Calculated properties

According to HSE06, a Be_Al center in α-alumina (space group R-3c) (charge +1, spin 1, about C1 symmetry, nucleus: Al with 6 O at 1.82 to 1.98 Å, 1.89 Å from the atom with the most spin) has a ²⁷Al quadrupolar coupling constant of -2.75 MHz, an EFG asymmetry parameter η of 0.15, an atomic spin population (Voronoi partitioning) of -0.008 electrons, an atomic s spin population ρ_s (PAW sphere) of -0.003 electrons, a p contribution to the site's PAW-sphere spin magnetisation of -0.005 electrons and a d-orbital spin population in the atom's PAW sphere of -0.001 electrons.
At the PBEsol on r2SCAN geometries level, a Sb_W center in tungsten (space group Pm-3n) (most favorable crystallographically distinct site) (remark: not checked against measurements) shows a solution energy of Sb relative to bulk Sb of 1.72 eV.
According to transition-state theory on RPBE with r2SCAN+rVV10's prefactor, a single Co adatom on Cu(100) with 0.25 ML Zn substituted into the top layer (remark: not checked against measurements; the added element's arrangement is assumed; the prefactor is assumed, and may be tenfold off) has a single-path rate of place exchange between adatom and surface atom at 25 °C of 220 s⁻¹, a single-path rate of place exchange between adatom and surface atom at 100 °C of 25000 s⁻¹, a single-path rate of place exchange between adatom and surface atom at 250 °C of 5.5e+06 s⁻¹ and a single-path rate of place exchange between adatom and surface atom at 400 °C of 1.1e+08 s⁻¹.
According to r2SCAN-D4/SMD//B3LYP-D4, wet H3PO4 etching of the Si–O bond in Si(CH3)2–O of the cyclic organosilicate low-k model Si(CH3)2O(SiH2O), aqueous (1 M etchant, 3 more waters treated explicitly, associative channel) (remark: this method missed its lab check; the change with temperature is unreliable) has a log10 of the pseudo-first-order Eyring rate constant per bond in s⁻¹ at 80 °C and 1 mol/L etchant of 3.9 and a log10 of the pseudo-first-order Eyring rate constant per bond in s⁻¹ at 160 °C and 1 mol/L etchant of 3.8.
At the CCSD(T)//ωB97X-D3(BJ) level, the gas-phase dissociative electron attachment e⁻ + SeCl(NEt2) → SeCl + NEt2⁻ (remark: not checked against measurements) shows a thermodynamic energy threshold E_thr at 0 K of 1.65 eV.
According to TASK on r2SCAN geometries, ZnTe (space group F-43m) doped with As to 1.1×10²¹ cm⁻³ (6.25% substitution of Te) (periodic dopant array, charge state q = 0, cell fixed to the undoped r2SCAN+rVV10 lattice, no SOC) (remark: the same calculation in HSE06 missed its lab check) has a shift of the absorption edge to higher energy of 0.338 eV, a free-hole optical mass m_opt of 0.541 m₀ and an unscreened plasma frequency of 1.68 eV.
At the transition-state theory on HSE06-D3(BJ)//r2SCAN+rVV10 with a CCSD(T) cluster correction level, the reaction GeH3SiH3(g) + H* → GeH3* + SiH4(g) (exchange with a surface group; the molecule's Ge atom gives one of its own H atoms to the leaving group, and takes the surface's) at a surface Si atom on H-terminated Si(111) (computational cell spanning 1.15 nm^2) (remark: not checked against measurements) shows a log10(k_f/s⁻¹) at 800 °C starting from the adsorbed pre-reaction complex of 5.7.
At the B3LYP-D4/C-PCM level, the second intermediate in the aqueous cleavage of the Si-N bond of Si(NH2)F2-N(SiH3)2 (a cluster model of silicon nitride) by HO2⁻ (keeping its O-O bond) (3 further explicit waters, etchant at 1 mol/L, associative path; at this point: adduct) shows a Si–N distance to the leaving group of 1.745 Å, a new-bond length d(Si–O) of 1.678 Å and an angle θ between the newly formed bond and the bond to the leaving group (LG) of 127 °.